According to transition-state theory on ωB97M-V//r2SCAN+rVV10, the reaction Ru(C5H5)* + H2 → RuH(C5H5)* + H* (with that H on an atom that held the fragment) on methylated amorphous SiO2 (a model of SiOCH), with 2.8 Si-CH3 and 1.4 OH per nm², carrying the product of O-H* + RuCp2 → O-Ru(C5H5)* + CpH (1.45 nm² supercell, gas pressure 10 Pa) (remark: not checked against measurements; one patch of a glass that a learned potential made; the product can fall back, so it assumes a further step that takes 1 s; the slab may have a lower form) has a log10 of the net rate per site in s⁻¹ at 150 °C, ignoring competing reactions of -15.2, a log10 of the net rate per site in s⁻¹ at 250 °C, ignoring competing reactions of -14.2, a log10 of the net rate per site in s⁻¹ at 350 °C, ignoring competing reactions of -13.6 and a log10 of the net rate per site in s⁻¹ at 450 °C, ignoring competing reactions of -13.1.